First-principles data

| Formula | System | Method | Remark | Result |
|---|---|---|---|---|
| bare Cu(111) | Cl atom (bonded to Mo, and to 2 Cu of the surface; one of 2 alike) of intact adsorbed MoCl5, coverage 1.14 per nm² | r²SCAN on r²SCAN+rVV10 geometries | may include a change of magnetic state | final-state Bader charge of Cl, including the core-hole charge -0.03 e; increase in the adsorbate's Bader electron population with the core hole (an overestimate of the charge transfer) 0.59 |
| pristine Rh(111) | Cl atom (in Cl2Si; bonded to Si, and to Rh of the surface) of reacted SiH2Cl2 (split into Cl2Si (on Rh) and 2 × H (on Rh)), coverage 1.01 × 10¹⁴ cm⁻² | r²SCAN on r²SCAN+rVV10 geometries | other products may be lower | Bader charge on Cl in the ground state -0.66 e; final-state Bader charge of Cl, including the core-hole charge -0.08 e; increase in the adsorbate's Bader electron population with the core hole (an overestimate of the charge transfer) 0.73 |
| clean NiSi(010) (Pnma setting, b the shortest axis) | Cl atom (in CH3Cl2Si; bonded to Si) of reacted SiMeCl3 (split into CH3Cl2Si (on Ni and Si) and Cl (on Si)), coverage 0.89 × 10¹⁴ cm⁻² | r²SCAN on r²SCAN+rVV10 geometries | the thin slab distorts; the surface is metastable, as it has a lower form; other products may be lower | Bader charge on Cl in the ground state -0.76 e; final-state Bader charge of Cl, including the core-hole charge -0.05 e; increase in the adsorbate's Bader electron population with the core hole (an overestimate of the charge transfer) 0.61 |
| hydroxylated (001) surface of monoclinic HfO₂ with 7.6 bridging OH groups per nm² | Cl atom (in ClMoO2; bonded to Mo; accepting an H bond from O) of the adsorbed product of the step O-H* + MoO2Cl2 → O-MoO2Cl* + HCl, coverage 0.95 × 10¹⁴ cm⁻² | r²SCAN on r²SCAN+rVV10 geometries | the product may have lower forms | Bader charge on Cl in the ground state -0.57 e; final-state Bader charge of Cl, including the core-hole charge 0.08 e; increase in the adsorbate's Bader electron population with the core hole (an overestimate of the charge transfer) 0.26 |
| bare C54-TiSi2(001) | Cl atom (bonded to Ti of the surface) of reacted MoO2Cl2 (split into ClMoO2 (on Si and Ti) and Cl (on Ti)), coverage 0.64 per nm² | r²SCAN on r²SCAN+rVV10 geometries | the thin slab distorts; the surface is metastable, as it has a lower form; other products may be lower | Bader charge on Cl in the ground state -0.65 e; final-state Bader charge of Cl, including the core-hole charge -0.02 e; increase in the adsorbate's Bader electron population with the core hole (an overestimate of the charge transfer) 0.45 |
| O(2×2)/Ru(0001) surface with hcp-site O at 1/4 ML coverage | Cl atom (in Cl3Ti; bonded to Ti) of reacted TiCl4 (split into Cl3Ti (on O and Ru) and Cl (on Ru)), coverage 0.99 × 10¹⁴ cm⁻² | r²SCAN on r²SCAN+rVV10 geometries | other products may be lower | Bader charge on Cl in the ground state -0.55 e; final-state Bader charge of Cl, including the core-hole charge 0.04 e; increase in the adsorbate's Bader electron population with the core hole (an overestimate of the charge transfer) 0.75 |
| bare Ge(100) p(2×2) surface with tilted dimers | Cl atom (in BCl2; bonded to B; one of 2 alike) of reacted BCl3 (split into BCl2 (on Ge) and Cl (on Ge)), coverage 0.78 × 10¹⁴ cm⁻² | r²SCAN on r²SCAN+rVV10 geometries | other products may be lower | Bader charge on Cl in the ground state -0.70 e |
| (OH + H)/Si(100)-(2×1) (one pair per dimer, all OH on one side of the row) | Cl atom (bonded to Al; accepting an H bond from O) of intact adsorbed AlMe2Cl, coverage 0.85 × 10¹⁴ cm⁻² | r²SCAN on r²SCAN+rVV10 geometries | - | Bader charge on Cl in the ground state -0.82 e; final-state Bader charge of Cl, including the core-hole charge -0.02 e; increase in the adsorbate's Bader electron population with the core hole (an overestimate of the charge transfer) 0.11 |